| crystal | case | method | remark | monolayer C11^2D [N/m] | monolayer C12^2D [N/m] |
|---|---|---|---|---|---|
| 2L WSe2 (R-type, AbA BcB → AbA CaC sliding) | under a vertical pressure of 2 GPa, sites lettered from the bottom, anions in capitals | r2SCAN+rVV10 | not checked against measurements | 132.2 | 25.9 |
| antiparallel PtS2 homobilayer switching from AbC AcB to AbC BaC stacking by interlayer sliding | under a vertical pressure of 2 GPa, sites lettered from the bottom, anions in capitals | LDA | not checked against measurements | 89.9 | 24.9 |
| antiparallel SnSe2 homobilayer switching from AbC AcB to AbC BaC stacking by interlayer sliding | sites lettered from the bottom, anions in capitals | LDA | not checked against measurements | 67.7 | 17.0 |
| parallel InSe bilayer along the AbbA BccB → AbbA CaaC sliding path | under a vertical pressure of 0.5 GPa, sites lettered from the bottom, anions in capitals | r2SCAN+rVV10 | not checked against measurements | 59.9 | 17.5 |
| sliding α-In2Se3 vdW bilayer (outer cation planes fourfold coordinated, initial stacking AbBcA BaCcB, final stacking AbBcA CbAaC) | sites lettered from the bottom, anions in capitals | rev-vdW-DF2 | not checked against measurements | 66.2 | 25.6 |
| R-type 2L-BN in a sliding-induced stacking transition from Ab Bc to Ab Ca | under a vertical pressure of 1 GPa, sites lettered from the bottom, anions in capitals | r2SCAN+rVV10 | not checked against measurements | 304.7 | 64.7 |
| antiparallel PtSe2 homobilayer switching from AbC AcB to AbC BaC stacking by interlayer sliding | at -4% biaxial strain, sites lettered from the bottom, anions in capitals | LDA | not checked against measurements | 77.1 | 28.0 |
| 2L WS2 (R-type, AbA BcB → AbA CaC sliding) | under a vertical pressure of 2 GPa, sites lettered from the bottom, anions in capitals | LDA | not checked against measurements | 158.4 | 32.1 |